DFT results

| Formula | Case | Functional | Remark | Result |
|---|---|---|---|---|
| amorphous multicomponent oxide with In, Ga and Zn cations in a mole ratio of 1:3:6 | Zn atom (bonded to 4 O at 1.85 to 2.25 Å), defect-free quenched configuration #3 | r²SCAN with semicore states | such values missed their lab check; a learned potential made the glass; the sign means little, as η is near 1 | ⁶⁷Zn quadrupolar coupling constant C_Q -37.7 MHz |
| SiCl* + * → Cl* + Si* on Si-terminated tetragonal MoSi$_2$(112), with * a surface site | - | harmonic transition-state theory on optB88-vdW//rev-vdW-DF2 | the same calculation in rev-vdW-DF2 missed its lab check on barriers; the saddle has no imaginary mode on a rigid slab; the saddle is mainly another motion than the bond's breaking | log10 of the backward rate constant in site⁻¹ s⁻¹ at 300 °C and unit coverages 5.1 |